γ-trisilicon tetranitride (Fd-3m) / DFT-LDA (remark: doubtful) / harmonic mean of the directional hole effective masses: 0.776 m_e
VW2MoSi8 (P2/m), +1% biaxial strain in the (010) plane / GGA-PBE / D(E) averaged from about 0.4 eV below to about 0.4 eV above E_F: 0.262 states/eV per atom / strain energy per atom: 4.288 meV/atom / mean in-plane stress (negative in compression): 5.030 GPa
In3Al3N2P4 (P3m1) / MACE-MPA-0 (machine-learned potential) / min. optical phonon freq. at Γ (imag. as negative): 39.98 1/cm
thorium monosulphide (Fm-3m) / GGA-PBEsol / D(E) averaged from about 0.2 eV below to about 0.2 eV above E_F: 0.608 states/eV per atom / ⟨v_F⟩: 6.401 10⁵ m/s / Voigt–Reuss–Hill shear modulus: 39.98 GPa / E_Hill: 108.9 GPa / stiffness matrix element C11: 332.2 GPa / stiffness matrix element C12: 31.81 GPa